Formula & Space group & System & Theory & Atomic volume [Å3/atom] \\
\hline
Ba2 O6 Sn1 Zr1 & Fm$\bar{3}$m & at 6 GPa & rigid-ion Morse (force field) & 14 \\
ScHfN2 & P63/mmc & - & r²SCAN+rVV10 & 11 \\
Ga2 Li2 Se3 Te1 & C2 & - & PET-MAD-S 1.6 (machine-learned potential) & 25 \\
Mg2 Pd1 & I4/mcm & - & DFT (r2SCAN) & 19 \\
Pb6 S2 Se5 Zn1 & R3m & - & DFT (r2SCAN) & 35 \\
Ba2 O6 Pd1 Zr1 & Fm$\bar{3}$m & - & LC-ωPBE & 13 \\
Cd2 Ge1 Sc1 & P4/mmm & - & MS0 & 20 \\
Br1 Ga1 S1 & C2/m & - & vdW-DF-C09 & 25 \\